amorphous InGaZnO4 (cooled at 3 K/ps), O atom (bonded to 3 In and 1 Zn; 3.05 Å from the defect) at an O vacancy holding one H (charge -1; as H on metal; the missing O was bonded to 2 In and 1 Zn; nearest metals In at 1.8 Å, In at 1.8 Å, Zn at 2.0 Å, Ga at 3.0 Å and Ga at 3.4 Å) | HSE06 on r²SCAN geometries (remark: such values missed their lab check; a learned potential made the glass; metals trap two of the electrons, and in HSE06 such forms are almost never as stable as charge +1) | quadrupole coupling C_Q of ¹⁷O -2.15 MHz